DFT results

According to hybrid DFT (HSE06), interstitial H in amorphous In2O3 (in cells of 150 atoms) (EF at the CBM, referenced to ½H2) (remark: a learned potential made the glass; the activation energy is too high, to judge by measurements on In-Ga-Zn oxides) has a standard deviation over samples of the lowest formation energy plus long-range migration barrier (charge +1) of 0.07 eV.
According to DFT (r2SCAN), H interstitial in amorphous In-Ga-Zn-O (In:Ga:Zn = 1:4:1) (EF at the CBM, referenced to ½H2) (remark: a learned potential made the glass; the activation energy is too high, to judge by measurements) has a standard deviation over samples of the lowest formation energy plus long-range migration barrier (charge +1) of 0.13 eV.
At the hybrid DFT (HSE06) level, interstitial H in amorphous Sn-Zn oxide (Sn:Zn = 1:1) (Fermi level at the conduction band minimum, against ½H2) (remark: a learned potential made the glass; the activation energy is too high, to judge by measurements on In-Ga-Zn oxides) shows a standard deviation over samples of the lowest formation energy plus long-range migration barrier (charge +1) of 0.08 eV.